Calculated properties

At the r2SCAN level, a Na dopant on a Rb site in Cs3RbK2Bi2 in P3m1 (site fraction 1/4) shows a lattice parameter a of 6.338 Å, a unit cell dimension c of 11.96 Å, a ⟨dNN⟩ (dopant site, 11-fold coordination) of 4.080 Å and a ΔV_atom/V_atom of -1.130 %. According to r2SCAN, a Hg dopant on a Cd site (site 5 of 6) in Cd6SSe2Te3 in Cm (site fraction 1/18) has a lattice parameter a of 16.51 Å, a unit-cell parameter b of 4.466 Å, a unit cell dimension c of 10.60 Å, a ⟨dNN⟩ (dopant site, 4-fold coordination) of 2.687 Å and a ΔV_atom/V_atom of 0.181 %. At the r2SCAN level, Ga4P3As in R3m shows a lattice parameter a of 3.892 Å and a unit cell dimension c of 76.29 Å. At the r2SCAN level, Sr3Au2Ga4 in C2/m shows a lattice parameter a of 11.64 Å, a unit-cell parameter b of 4.475 Å, a unit cell dimension c of 8.974 Å, a mass per unit volume of 6.890 g cm⁻³, a mean NN distance of 2.839 Å and a ∠(a, c) of the conventional cell of 105.3 degrees. According to r2SCAN, an Ag dopant on a Co site in C15 TiCo2 in Fd-3m (site fraction 1/16) has a lattice parameter a of 6.644 Å, a ⟨dNN⟩ (dopant site, 6-fold coordination) of 2.455 Å and a ΔV_atom/V_atom of 3.028 %. At the r2SCAN level, InAl3P3As in P1 shows a lattice parameter a of 3.978 Å, a unit-cell parameter b of 6.895 Å and a unit cell dimension c of 6.899 Å. According to r2SCAN, a Sn dopant on a Ni site in wolframite-type NiMoO4 (site fraction 1/4) (remark: not the ground state) has a lattice parameter a of 4.632 Å, a unit-cell parameter b of 5.663 Å, a unit cell dimension c of 4.941 Å, a ⟨dNN⟩ (dopant site, 6-fold coordination) of 2.056 Å and a ΔV_atom/V_atom of 2.995 %. At the r2SCAN level, Ag substituting for Ru (site 1 of 9) in Ru9Ir7 in P3m1 (11.1% Ag) shows a lattice parameter a of 2.721 Å, a unit cell dimension c of 35.06 Å, a ⟨dNN⟩ (dopant site, 12-fold coordination) of 2.807 Å and a ΔV_atom/V_atom of 1.698 %. According to r2SCAN, Mg substituting for In in Au4InSn2 in Pbam (1 in 4) has a lattice parameter a of 7.621 Å, a unit-cell parameter b of 10.21 Å, a unit cell dimension c of 4.080 Å, a ⟨dNN⟩ (dopant site, 6-fold coordination) of 2.827 Å and a ΔV_atom/V_atom of -0.485 %. According to r2SCAN, NbCoGe in Pnma has a lattice parameter a of 6.312 Å, a unit-cell parameter b of 3.727 Å, a unit cell dimension c of 7.099 Å, a mass per unit volume of 8.927 g cm⁻³, a mean NN distance of 2.441 Å and an average distance between Co and its 12 nearest neighbours of 2.678 Å. According to r2SCAN, LiCrSe2 in R-3m has a lattice parameter a of 3.698 Å, a unit cell dimension c of 18.81 Å, a mass per unit volume of 4.850 g cm⁻³, a mean NN distance of 2.604 Å and a shortest interatomic contact of 2.555 Å. At the r2SCAN level, Sn substituting for In in Hf2Au2In in P42/mnm (1 in 8) shows a lattice parameter a of 7.551 Å, a unit cell dimension c of 6.980 Å, a ⟨dNN⟩ (dopant site, 14-fold coordination) of 3.258 Å and a ΔV_atom/V_atom of 0.105 %. According to r2SCAN, BaNi2Ge in P6_3/mmc has a lattice parameter a of 4.133 Å, a unit cell dimension c of 11.09 Å, a mass per unit volume of 6.627 g cm⁻³, a mean NN distance of 2.578 Å and a shortest interatomic contact of 2.408 Å. At the r2SCAN level, Ta3Mo4 in I4/mmm shows a lattice parameter a of 3.206 Å, a unit cell dimension c of 22.54 Å, a mass per unit volume of 13.29 g cm⁻³, a mean NN distance of 2.756 Å and a shortest interatomic contact of 2.718 Å. At the r2SCAN level, an In dopant on a Hf site (4-fold site) in Hf3Ge2 in P4/mbm (site fraction 1/18) shows a lattice parameter a of 7.118 Å, a unit cell dimension c of 3.701 Å, a ⟨dNN⟩ (dopant site, 4-fold coordination) of 2.859 Å and a ΔV_atom/V_atom of 0.062 %. As measured, BeO (P63mc) has a = 2.69, c = 4.34 Å (bromellite, wurtzite type) and a density of 3.02 g/cm³ (theoretical density). At the r2SCAN level, wurtzite BeO in P6_3mc shows a lattice parameter a of 2.694 Å, a unit cell dimension c of 4.376 Å, a mass per unit volume of 3.019 g cm⁻³, a mean NN distance of 1.645 Å and an average distance between O and its 4 nearest neighbours of 1.647 Å. At the r2SCAN level, O substituting for F in SrCaF2 in R-3m (6.25% O) shows a lattice parameter a of 4.107 Å, a unit cell dimension c of 18.89 Å, a ⟨dNN⟩ (dopant site, 4-fold coordination) of 2.353 Å and a ΔV_atom/V_atom of -0.123 %. At the r2SCAN level, La3SnSb2 in Immm shows a lattice parameter a of 4.571 Å, a unit-cell parameter b of 6.556 Å, a unit cell dimension c of 14.18 Å, a mass per unit volume of 6.090 g cm⁻³, a mean NN distance of 3.260 Å and a shortest interatomic contact of 3.251 Å. At the r²SCAN+rVV10 level, Sn2As2Te5 in P-3m1 shows a lattice parameter a of 4.226 Å and a unit cell dimension c of 17.28 Å. According to PBEsol, a Ba dopant on a La site in La2Ir4Sn3Sb in C222 (site fraction 1/6) has a lattice parameter a of 6.366 Å, a unit-cell parameter b of 6.378 Å, a unit cell dimension c of 10.68 Å, a ⟨dNN⟩ (dopant site, 16-fold coordination) of 3.494 Å and a ΔV_atom/V_atom of 0.879 %. At the r2SCAN level, a Zr dopant on a Ti site (site 6 of 6) in Ti5O9 in P-1 (site fraction 1/10) shows a lattice parameter a of 5.636 Å, a unit-cell parameter b of 7.199 Å, a unit cell dimension c of 8.533 Å, a ⟨dNN⟩ (dopant site, 6-fold coordination) of 2.079 Å and a ΔV_atom/V_atom of 2.617 %. According to r2SCAN, a Sb dopant on a Se site in NaAg3TiSe4 in P-43m (site fraction 1/16) has a lattice parameter a of 6.256 Å, a ⟨dNN⟩ (dopant site, 5-fold coordination) of 2.794 Å and a ΔV_atom/V_atom of 0.784 %. According to r2SCAN, Sc26CdN27 in Fm-3m has a lattice parameter a of 13.52 Å. According to r2SCAN, a Pd dopant on a Cu site in MgTiCu4In2 in P4/mmm (site fraction 1/16) has a lattice parameter a of 4.448 Å, a unit cell dimension c of 6.210 Å, a ⟨dNN⟩ (dopant site, 14-fold coordination) of 2.901 Å and a ΔV_atom/V_atom of 0.633 %.